compound  space group  method  result
trigonal CsNaNpBr₆  P3̄1c, trigonal  r²SCAN+rVV10  electron effective mass for density of states calculations 12 mₑ; conduction-band effective DOS at room temperature 1e+21 per cm³; CB1–CB2 separation within the CBM spin channel 0.00 eV; ΔE from CBM to opposite-spin CBM 0.60 eV; hole effective mass 48 mₑ; density-of-states mass md* for holes 16 mₑ
triclinic C₁₁H₉F₂N₃O  P1̄, triclinic  r²SCAN+rVV10  electron effective mass for density of states calculations 17 mₑ; conduction-band effective DOS at room temperature 1.7e+21 per cm³; gap to the next-higher conduction band 0.09 eV; hole effective mass 14 mₑ; density-of-states mass md* for holes 12 mₑ; Nv at room temperature 1.1e+21 per cm³